Simulation summary

Compound; Case; Method; Remark; Imaginary vibrational frequency of Cl in the fixed host (lowest of three modes) [cm⁻¹]; Middle of the three Cl normal-mode frequencies in a rigid host [cm^-1]; ν_max of the three Cl modes (host fixed) [cm^-1]
additional Cl atom in a-TaN; in one cell, at the highest saddle of the easiest endless path, with nearby atoms Ta 2.29, Ta 2.32, N 2.46, N 2.50, N 2.58, Ta 2.63 Å away; r2SCAN; a learned potential made the glass; 33; 346; 495